First-principles data

r2SCAN predicts that Sc₅P₄Se [I4/m] has a theoretical energy gap of 0.00 eV.